formula  case  theory  remark  ΔE_seg from a substitutional site in bulk RuAl (negative = attractive) [eV]
Ag substituting for Ru at the Σ5 (310)[001] symmetric tilt grain boundary in CsCl-type RuAl  substituting on the most open Ru site, one solute atom per 0.84 nm²  r2SCAN meta-GGA  not checked against measurements  -0.02